DFT results

[r2SCAN meta-GGA] amorphous In-Zn mixed oxide with a molar In-to-Zn ratio of 2:1, In atom (bonded to 5 O at 2.06 to 2.24 Å) (the lower in coupling of 2 such), quenched, defect-free, sample ID 8 (remark: such values missed their lab check, which had only other elements; a learned potential made the glass): ¹¹⁵In quadrupole coupling C_Q (eQV_zz/h) = -164 MHz, EFG asymmetry parameter η = 0.14
[HSE06 hybrid DFT] wurtzite BeO (P6_3mc), substitutional Ga on the Be site, defect charge of -1: interatomic separation r(Ga-O) for the 3 O atoms closest to Ga = 1.98 Å, k_stretch(Ga–O) for the 3 nearest O atoms = 8.1 eV/Å², 4th shortest Ga–O interatomic distance = 2.33 Å, spring constant along the line from gallium to the 4th closest oxygen atom = 2.8 eV/Å²